DFT results

| Crystal | Space group | System | Method | Remark | Result |
|---|---|---|---|---|---|
| Pt2Pb5 | R-3m | - | MACE-MPA-0 (machine-learned potential) | - | bulk elastic modulus 50 GPa |
| Sr2YFeO6 | Fm-3m | - | r²SCAN+SOC | - | largest local magnetic moment (spin contribution) 2.572 μ_B; largest absolute orbital contribution to an atom's magnetic moment 0.002 μ_B |
| orthorhombic SrCu$_2$O$_3$ | Cmmm | [001] axis strained uniaxially by -1.5% | MACE-MPA-0 (machine-learned potential) | - | E$_{strained}$ − E$_{unstrained}$ 0.910 meV/atom; σ (uniaxial, tension positive) -1.429 GPa |
| orthorhombic MnFeZn$_4$ | Immm | +2.25% shear, axes [100] and [001] | r2SCAN meta-GGA | - | calculated energy band gap 0.00 eV |
| Sr2CoAuIn4 | Amm2 | - | r2SCAN meta-GGA | - | DOS near E$_F$ (about ±0.2 eV) 0.589 states/eV per atom |
| tetragonal Ba$_2$Au$_4$Zn$_3$Ga | P$\bar{4}$m2 | ε$_{biax}$ = +3% in the (001) plane | DFT (PBEsol) | - | DOS near E$_F$ (about ±0.2 eV) 0.390 states/eV per atom; mean in-plane stress (negative in compression) 1.474 GPa |
| rhombohedral ordered Sr$_2$PCl$_{0.5}$I$_{0.5}$ | R$\bar{3}$m | - | r2SCAN meta-GGA | - | directional harmonic mean hole mass ⟨1/m$_h$*⟩⁻¹ 0.851 m_0 |
| monoclinic Co$_3$PdNi$_4$ | C2/m | ε$_{biax}$ = -2% in the (100) plane | DFT (PBEsol) | - | average volume per atom 10.8 A^3/atom |
| cubic Cr$_3$Sn | Pm$\bar{3}$n | - | DFT (PBEsol) | - | formation energy 0.22 eV/atom |
| trigonal Ga$_2$B$_4$N$_5$As | P3m1 | cell parameters taken from Ga$_2$B$_4$N$_5$P | r²SCAN+rVV10 | - | average nearest-neighbour interatomic distance 1.730 angstrom; ⟨d$_{NN}$⟩ (As site, 3-fold coordination) 2.083 angstrom |
| trigonal V$_2$C | P$\bar{3}$m1 | - | SevenNet-l3i5 (machine-learned potential) | - | polycrystalline shear modulus in the Voigt-Reuss-Hill approximation 75.39 GPa; modulus of elasticity (Hill average) 201.8 GPa; elastic modulus C$_{11}$ 317.5 GPa; elastic modulus C$_{12}$ 127.0 GPa; elastic modulus C$_{13}$ 157.1 GPa; elastic modulus C$_{33}$ 365.4 GPa |
| triclinic GeH$_3$F$_2$NOS | P$\bar{1}$ | at a pressure of 0.5 GPa | r²SCAN+D3(BJ) | doubtful | directional harmonic mean hole mass ⟨1/m$_h$*⟩⁻¹ 4.451 m_0 |
| rhombohedral Ba$_2$TlVO$_6$ | R$\bar{3}$ | - | DFT (PBEsol) | - | average volume per atom 13.8 A^3/atom |
| cubic Au$_2$CuIn | Fm$\bar{3}$m | - | PET-OMAD-S (machine-learned potential) | without LO-TO splitting | highest-frequency Γ mode without LO–TO splitting 147 cm⁻¹ |
| orthorhombic ordered Cs$_2$CaCl$_2$I$_{0.5}$Br$_{1.5}$ | Amm2 | - | r2SCAN meta-GGA | doubtful | directional harmonic mean hole mass ⟨1/m$_h$*⟩⁻¹ 1.855 m_0 |
| RuPtCu₂Al₂ | Fmm2, no. 42 | - | PET-OMat-S (machine-learned potential) | without LO-TO splitting | highest-frequency Γ mode without LO–TO splitting 372 cm⁻¹ |
| monoclinic Mn$_2$Pd$_3$Ni | C2/m | [010] axis strained uniaxially by -1.6% | optPBE-vdW | - | net magnetization 1.53 μB per atom |
| monoclinic AgNCO | P2$_1$/m | at a pressure of 3 GPa | r²SCAN+D3(BJ) | - | calculated direct gap E$_g$,dir 3.436 eV |
| hexagonal InBr$_2$I | P6$_3$/mmc | - | DFT (PBEsol) | doubtful: it relaxed to a cell whose proportions differ from the given one's by over 8% | average electronic part of the relative permittivity 4.745; n$_{avg}$ (long-wavelength limit, mean over directions) 2.178 |
| hexagonal TaMnPd$_6$ | P$\bar{6}$m2 | - | DFT (PBEsol) | - | average volume per atom 14.6 A^3/atom |
| monoclinic NaAgTa$_2$N$_4$ | C2 | ordered I$\bar{4}$ structure | optPBE-vdW | - | calculated energy band gap 1.93 eV |
| monoclinic NbP$_2$ | C2/m | ε$_{biax}$ = +1% in the (001) plane | optB88-vdW | - | E$_{strained}$ − E$_{unstrained}$ 2.871 meV/atom; mean in-plane stress (negative in compression) 2.846 GPa |
| monoclinic HfV$_2$C$_2$ | C2 | - | PET-OMAD-S (machine-learned potential) | - | bulk elastic modulus 192 GPa |
| monoclinic Ba$_2$Pd$_2$Ag | C2/c | cell parameters taken from Sr$_2$Pd$_2$Ag | MACE-MPA-0 (machine-learned potential) | - | bulk elastic modulus 60 GPa |
| rhombohedral Nb$_6$Re | R$\bar{3}$ | - | PET-OMAD-S (machine-learned potential) | - | bulk elastic modulus 172 GPa |
| rhombohedral Ba$_2$AgAl | R3m | - | MACE-MPA-0 (machine-learned potential) | - | average volume per atom 44.0 A^3/atom |
| tetragonal EuAg$_2$GeSi | I4mm | - | PET-OMat-S (machine-learned potential) | - | formation energy -0.37 eV/atom |
| trigonal Ga$_2$Al$_4$N$_3$P$_3$ | P3m1 | - | r2SCAN meta-GGA | - | average volume per atom 15.1 A^3/atom |
| GaSc7N8 | R-3m | - | r2SCAN meta-GGA | - | directional harmonic mean hole mass ⟨1/m$_h$*⟩⁻¹ 0.555 m_0 |
| orthorhombic CSe$_2$ | Pnma | at a pressure of 4 GPa | HSE06+D3 | - | calculated energy band gap 2.00 eV |
| orthorhombic Au$_6$Ni$_5$ | Immm | - | MACE-MPA-0 (machine-learned potential) | - | polycrystalline shear modulus in the Voigt-Reuss-Hill approximation 25.55 GPa; modulus of elasticity (Hill average) 72.13 GPa; polycrystalline Poisson's ratio ν (Hill average) 0.412; speed of sound (longitudinal, polycrystalline) 3.414 km s⁻¹; transverse sound velocity v$_t$ of the polycrystalline aggregate 1.323 km s⁻¹; elastic Debye temperature θ$_D$ 180.1 K |
| triclinic Fe$_3$AlInSi$_3$ | P$\bar{1}$ | ε$_{biax}$ = -1% in the (001) plane | evGW0@r²SCAN | doubtful | calculated energy band gap 0.85 eV |